compound	space group	system	theory	remark	result
the reaction CH3CH2CH2CH2* → CH3CH2CHCH2* + H* on Ru(10-11)	-	-	r2SCAN+rVV10//rev-vdW-DF2	the same calculation in rev-vdW-DF2 missed its lab check	energy barrier for the surface reaction from the adsorbed initial state 0.19 eV
germanium-I	-	substitutional nitrogen dopant, net spin 0 μB at charge +1 and 1 μB at charge 0	r2SCAN	-	configuration-coordinate difference ΔQ between the q = +1 and q = 0 equilibrium geometries 0.76 amu^½ Å; maximum atomic displacement between charge states +1 and 0 0.02 angstrom
loss of F⁻ from ReOF5 on gas-phase electron attachment to leave neutral ReOF4	-	-	ωB97M-V//ωB97X-D3(BJ)	not checked against measurements	thermochemical onset at 0 K -0.76 eV
Si(100)-(2×1):Cl with one Cl per dimer atom	-	etch step (*Si)2(*SiCl)SiCl + HF(g) → (*Si)2(*SiCl)SiF + HCl(g) (HF replacing Cl), 1.18 nm² cell	r2SCAN+rVV10	not checked against measurements	binding energy of the reactant to the surface (negative if bound) -0.17 eV; reaction energy ΔEr (free reactants → free products) -0.17 eV; E(adsorbed products) − E(separated reactants) -0.34 eV; desorption energy E_des of the volatile product 0.17 eV
gas-phase reaction LaCl3(C2H4) → LaCl3 + C2H4	-	-	a collision-limit estimate on CCSD(T)//PBE0-D3(BJ)	not checked against measurements	log10 of an upper bound on the high-pressure rate constant in s⁻¹ at 200 °C 9.0; log10 of an upper bound on the high-pressure rate constant in s⁻¹ at 300 °C 10.2; log10 of an upper bound on the high-pressure rate constant in s⁻¹ at 400 °C 11.1
β-Si3N4 (0001) surface with NH2 and NH densities of 6.0 and 6.0 nm⁻², respectively	-	reaction N-H* + SiMe(NMe2)3 → N-SiMe(NMe2)2* + HNMe2 (first ligand exchange), 1.50 nm² cell	RPBE//r2SCAN+rVV10	r2SCAN+rVV10 missed its lab check on barriers	activation barrier from the adsorbed state 2.68 eV; apparent barrier referenced to separated reactants 3.13 eV; reverse activation energy from the adsorbed products 2.45 eV; overall energy barrier including desorption (largest rise from any state to a later one) 3.13 eV
gas-phase ion-pair formation e⁻ + Nb(NEt2) → Nb⁻ + NEt2⁺ (rearranged) + e⁻	-	-	CCSD(T)//ωB97X-D3(BJ)	not checked against measurements; an atom's spin-orbit lowering may be too small	thermochemical onset at 0 K 7.81 eV
the gas-phase ligand exchange SiBr4 + AlH(CH3)2 → SiHBr3 + Al(CH3)2Br	-	-	CCSD(T)//ωB97X-D3(BJ)	not checked against measurements	enthalpy change from reactants to products at 298 K -93.9 kJ mol⁻¹
m-zirconium oxide	-	chlorine atom occupying an oxygen lattice site paired with an oxygen vacancy defect, in the lowest form on its migration path	r2SCAN	a rival form or path lies close; not checked against measurements	P_min (q = +3, EF at VBM), lowest principal value of the elastic dipole tensor Pij (P > 0 for expansion) 7.6 eV; intermediate principal double-force moment of the defect (elastic dipole, positive = expansive), charge +3, Fermi level at the top of the valence band 11.3 eV; maximum eigenvalue of the elastic dipole tensor Pij for q = +3 and EF = E_VBM (positive = expansive) 17.0 eV
amorphous In-Ga-Zn oxide (In:Ga:Zn = 2:1:2)	-	In atom (neighbours O at 2.08, 2.12, 2.14, 2.21 and 2.28 Å; nearest metal Zn at 3.05 Å; 3.85 Å from the defect) at interstitial H (charge +1; as a hydroxyl; nearest metals Ga at 2.3 Å, Zn at 2.4 Å, Ga at 2.5 Å, Ga at 2.9 Å and In at 3.3 Å)	LAK on r2SCAN geometries	such values missed their lab check, which had only other elements; a learned potential made the glass; includes a lasting rearrangement of the glass	¹¹⁵In quadrupolar coupling constant C_Q -157 MHz; electric field gradient asymmetry parameter 0.75
wurtzite aluminium nitride	-	hafnium atom occupying an aluminum lattice site, charge +1, no free-carrier scattering, 1e20 defects/cm³, averaged over directions	HSE06 (partly with r2SCAN force constants) + T-matrix and Boltzmann transport	the same calculation in r2SCAN missed its lab check on dopants that give free carriers; the defect's scattering is probably a little low	κ_lat at room temperature with boundary scattering (L = 20 nm) 28.8 W m-1 K-1; κ_lat at room temperature with boundary scattering (L = 100 nm) 57.3 W m-1 K-1; κ_lat at room temperature with boundary scattering (L = 1000 nm) 81.9 W m-1 K-1
Br* on clean RuAl(110)	-	coverage 1.00 per nm²	r2SCAN+rVV10	this method missed its lab check	binding energy to the surface (negative if bound) -3.54 eV; adsorption energy referenced to half a gas-phase Br2 molecule -2.37 eV
gaseous IrI⁻	-	quartet, anion of: iridium monoiodide	ωB97X-D3(BJ)	a ground state's spin is unsure	zero-point vibrational energy 0.010 eV; ω_harm 156 1/cm
adlayer of iPr-dad on Si-terminated CoSi2(111)	-	1.49 nm² cell, iPr-dad: 1,4-diisopropyl-1,4-diazabutadiene	r2SCAN+rVV10//rev-vdW-DF2	not checked against measurements	average adsorption energy per adsorbate at a coverage of 0.7 nm⁻² (negative if bound) -3.06 eV; average adsorption energy per adsorbate at a coverage of 1.3 nm⁻² (negative if bound) -2.87 eV; average adsorption energy per adsorbate at a coverage of 2.0 nm⁻² (negative if bound) -2.40 eV
gas-phase dissociative attachment (e + W(CO)2(NO) → NO + W(CO)2⁻)	-	-	PBE0-D3(BJ)//ωB97X-D3(BJ)	not checked against measurements	thermochemical onset at 0 K 1.75 eV
BuPO3H2 adsorbed on bare Cu2O(111)	-	coverage 0.81 per nm², intact	ωB97M-V//r2SCAN+rVV10	not checked against measurements	binding energy to the surface (negative if bound) -2.77 eV
gaseous SiH3N(C(CH3)(NCH3))(CH3)	-	-	PBE0-D3(BJ)	-	d_min(Si-H) 1.480 angstrom; max. Si-H bond length 1.50 angstrom
surface reaction C2H5_ads → CH3CH_ads + H_ads on NiSi(111), Ni/Si termination	-	-	RPBE//rev-vdW-DF2	not checked against measurements	reaction energy E_rxn, non-interacting separate adsorbates 0.28 eV
Al(Me-amd)(CH3)2 adsorbed on Al/Ir-terminated IrAl(110)	-	Me-amd: N,N'-dimethylacetamidinate	optB88-vdW//rev-vdW-DF2	the same calculation in rev-vdW-DF2 missed its lab check	ΔE_ads (negative for stable adsorption) -2.00 eV; formation energy ΔEf with respect to solid aluminum and gaseous CH4, NH3 and H2 2.29 eV
SiH2I2⁻(g) → SiH2I⁻(g) + I(g)	-	-	ωB97M-V//ωB97X-D3(BJ)	not checked against measurements	ΔE of dissociation at 0 K 1.91 eV
amorphous phase of Y2Si2O7	-	reaction Si-O + H2O → Si-OH + H-O of one molecule with one Si-O bond, at one 1.64 Å bond picked as typical, with the attacked Si bonded to 4 O, and the leaving O to 1 Si and 2 Y at angles of 97° and 124° to the bond	PBE0-D3(BJ) on r2SCAN+rVV10 geometries	a learned potential made the glass	calculated E_LUMO − E_HOMO at Γ for the starting cell without the molecule 6.63 eV; calculated Eg (supercell, Γ, pre-reaction complex) 6.59 eV; calculated zone-center band gap of the reacted supercell 6.70 eV
Ti cluster of 3 atoms on the hydroxylated α-Al2O3(0001) surface, with 15.3 bridging OH per nm²	-	lowest form found, including any reaction with the surface	r2SCAN+rVV10	this method missed its lab check; it reacts with the surface, and a lower structure may well be missing	Eb = [n E_adatom/slab − E_cluster/slab − (n − 1) E_slab]/n 3.49 eV; formation energy per atom relative to the bulk metal 0.04 eV; mean adsorption energy per atom relative to free atoms (positive = exothermic) 4.84 eV
an O vacancy near the interface of amorphous HfO2 on amorphous InGa3Zn2O8	-	5.5 Å into the amorphous HfO2 from interface 2, total charge +2, reaction: H in the O vacancy + H on a nearby anion → the vacancy + H2	HISS	one path at one site in one model; not checked against measurements	energy barrier from the initial state to the transition state 1.92 eV; energy of the transition state relative to the final state 0.09 eV; reaction energy 1.83 eV
a-Ta2O5 (4.7 OH/nm²)	-	reaction O-H* + MoF6 → O-MoF5* + HF, 1.27 nm² cell	rev-vdW-DF2//r2SCAN+rVV10	r2SCAN+rVV10 missed its lab check on barriers; a lower path may exist; a proton moves first, over the path's highest saddle; one patch of a glass that a learned potential made; other bonds change too; the slab has a lower form	transition-state energy (relative to the separated reactants, after a proton's move) -1.28 eV
InGaZnO4 quenched into the amorphous state at 270 K ps⁻¹	-	O atom (bonded to 1 In and 2 Zn; 3.46 Å from the defect) at an O vacancy (charge 0; the missing O was bonded to 1 In, 1 Ga and 2 Zn; nearest metals Ga at 1.7 Å, In at 1.8 Å, Zn at 2.5 Å, Zn at 2.6 Å and Ga at 3.4 Å)	HSE06 on r2SCAN geometries	such values missed their lab check; a learned potential made the glass	¹⁷O quadrupole coupling constant (C_Q) 5.09 MHz
2H-molybdenum(IV) selenide	P6_3/mmc, #194	chlorine interstitial	r2SCAN+rVV10 with HSE06 band edges	a lower state may be missing	highest thermodynamically stable charge state 1 e; q_min (lowest stable charge state) -1 e
amorphous indium-zinc oxide (1:2 In:Zn)	-	In atom (with a share of the trapped electrons; neighbours O at 2.15, 2.21, 2.24 and 2.62 Å; nearest metal Zn at 2.62 Å; 3.01 Å from the defect) at interstitial H (charge -1; as a hydroxyl; nearest metals Zn at 2.3 Å, Zn at 2.6 Å, Zn at 2.6 Å, Zn at 2.6 Å and Zn at 2.7 Å)	HSE06 on r2SCAN geometries	such values missed their lab check, which had only other elements; a learned potential made the glass; it may ionize in a larger cell; metals trap two of the electrons, and in HSE06 such forms are almost never as stable as charge +1	¹¹⁵In quadrupolar coupling constant C_Q -257 MHz; electric field gradient asymmetry parameter 0.58
SiF2(OAc)⁻ + F dissociation channel of electron attachment to an isolated SiF3(OAc) molecule	-	-	B2GP-PLYP-D3(BJ)//ωB97X-D3(BJ)	not checked against measurements	thermochemical onset at 0 K 4.52 eV
aqueous cleavage of the Si-O bond of SiF2-O in the ring SiF2O(SiH2O)3 (a cluster model of SiO2) by F⁻	-	3 further explicit waters, etchant at 1 mol/L, associative path	PBE0-D3(BJ)/SMD//B3LYP-D4	this method missed its lab check	complexation free energy at 25 °C (reactant complex minus separated reactants) 27.7 kJ mol⁻¹; relative Gibbs energy of intermediate 1 (adduct, 25 °C, separated reactants = 0) -6.5 kJ mol⁻¹; relative free energy of TS2 at 25 °C (Si-O bond formation, separated reactants taken as zero) 16.3 kJ mol⁻¹; free energy of intermediate 2 (an adduct) with respect to the isolated reactants at 25 °C 9.8 kJ mol⁻¹; Gibbs free energy of TS3 (3 H transfers) relative to the separated reactants at 25 °C 41.8 kJ mol⁻¹; Gibbs free energy of the third intermediate (adduct) relative to the separated reactants at 25 °C 30.7 kJ mol⁻¹
the reaction AlH(CH3)2I* → Al(CH3)2I* + H* on Al-terminated θ-CuAl2(001)	-	-	harmonic transition-state theory on rev-vdW-DF2	this method missed its lab check on barriers	lg(k_fwd/s⁻¹) at 200 °C 8.7; lg(k_fwd/s⁻¹) at 300 °C 9.3; lg(k_fwd/s⁻¹) at 400 °C 9.8; log10 of the backward rate constant in site⁻¹ s⁻¹ at 300 °C and unit coverages 10.5
one Ti atom on free-standing monolayer 1H-TaS2 with one S vacancy in the upper face	-	where it lands from below	rev-vdW-DF2	the same calculation in r2SCAN+rVV10 missed its lab check	h above the central plane of the sheet -2.25 angstrom
LiPtGa2	Fm-3m, #225	-	TASK	not checked against measurements	ρ₀ × λ, isotropic constant electron mean free path 10.5 ×10⁻¹⁶ Ω m²